DFT results

According to r²SCAN molecular dynamics, the recoil ejection of SiF from the surface of initially bare Si(100), with buckled dimers (p(2×2)), then modified (added HF: 1.7 per nm²) (kick along the outward normal to the group SiF as a whole, which has 3 Si-Si bonds to the surface and whose Si lies 1.50 Å below the highest atom, 1.18 nm² cell at 0 K, one trajectory after a recoil of 8.453 eV) has a Δz of SiF at 101.8 fs of 3.53 Å, a Δz of SiF at 127.3 fs of 4.01 Å and a Δz of SiF at 157.3 fs of 4.51 Å.